DFT results

compound, space group, functional, formation energy [eV/atom]
Fe₂Mn₂O₇, "Fd-3m, cubic", r²SCAN, -1.74
CoIn₃Ni, "C222, orthorhombic", LDA, -0.09
Pt₃S₂, "Pnnm, orthorhombic", PBEsol, -0.37
BaGe₂HgO₆, "P-1, triclinic", r²SCAN, -1.85
Mg₂O₆PY, "P-1, triclinic", r2SCAN+rVV10, -3.15
CoNbP₂, "P-3m1, trigonal", r2SCAN+rVV10, -0.79
CoCrO₅Zr, "P2₁/c, monoclinic", r2SCAN+U, -2.50
Ba₃Mo₂Nb₂O₁₂, "I4₁/amd, tetragonal", r²SCAN, -2.84